DFT results

1. Cs2SnCl4Br2 (I4/mmm): r2SCAN unit-cell parameter a 7.617 Å, cell parameter along the c axis 10.44 Å
2. thallium cadmium chloride (TlCdCl3) (Imma), Zn_Tl, 1 in 6: r2SCAN unit-cell parameter a 7.347 Å, unit cell dimension b 10.15 Å, cell parameter along the c axis 7.439 Å, mean dopant–neighbour distance over the 5 closest atoms 2.416 Å, relative change in mean atomic volume 1.512 %
3. wurtzite magnesium selenide (P63mc), Ag_Mg, 1 in 24: HSE06 unit-cell parameter a 4.249 Å, cell parameter along the c axis 6.756 Å, mean dopant–neighbour distance over the 4 closest atoms 2.632 Å, relative change in mean atomic volume 0.105 %
4. Zr2TiIn (P4/mmm), Nb_Zr, 1 in 16: r2SCAN unit-cell parameter a 4.365 Å, cell parameter along the c axis 4.346 Å, mean dopant–neighbour distance over the 12 closest atoms 3.045 Å, relative change in mean atomic volume -0.828 %
5. Ti2VC2 (C2/m): r2SCAN unit-cell parameter a 9.588 Å, unit cell dimension b 4.345 Å, cell parameter along the c axis 5.954 Å, volumetric mass density 4.926 g/cc, mean nearest-neighbour distance 2.020 Å, interaxial angle β in the conventional cell 111.9 deg
6. Ta4NbV3C8 (Pmm2), B_C (site 4 of 6), 1 in 16: r2SCAN unit-cell parameter a 3.101 Å, unit cell dimension b 8.740 Å, cell parameter along the c axis 6.181 Å, mean dopant–neighbour distance over the 6 closest atoms 2.193 Å, relative change in mean atomic volume 0.565 %
7. Sn3Si5 (Fmm2), As substituting for Si (site 3 of 3), 1 in 20: r2SCAN unit-cell parameter a 8.240 Å, unit cell dimension b 8.338 Å, cell parameter along the c axis 11.75 Å, mean dopant–neighbour distance over the 4 closest atoms 2.563 Å, relative change in mean atomic volume 0.525 %
8. BaSrPt (F-43m): r2SCAN unit-cell parameter a 7.530 Å